DFT results

crystal & case & theory & remark & result \\
\hline
monoclinic HfO₂ & sulfur-barium pair (S_{O}–Ba_{Hf}), charge +1, spin 1/2, on the O site with 3 Hf at a mean 2.08 Å, about C1 symmetry, nucleus: Ba with 7 O at 2.34 to 3.36 Å and 1 S at 2.84 Å, part of the defect, 2.84 Å from the atom with the most spin & r²SCAN on HSE06 geometries & this charge is never the stable one; the isotropic part lacks core polarization & isotropic ¹³⁷Ba hyperfine coupling a 15.3 MHz; anisotropic ¹³⁷Ba hyperfine parameter b (A∥ = a + 2b) 16.8 MHz \\
α-cristobalite SiO₂(101) surface with 4.9 single silanol groups per nm² & band of the Si-O stretch of OH bonded to Si and Zr (one mode per cell) at the reacting site after the step Zr-O-H* + HfCl4 → Zr-O-HfCl3* + HCl (earlier: ZrCl4 binds at O-H and loses Cl as HCl, then H2O replaces the grafted group's Cl with OH, releasing HCl (three times)), 1.6 nm² cell & DFT (PBEsol) & not checked against measurements; the product may have lower forms; less sure, as it couples to atoms that were held & IR intensity per cell with the field normal to the surface 4.5 km/mol \\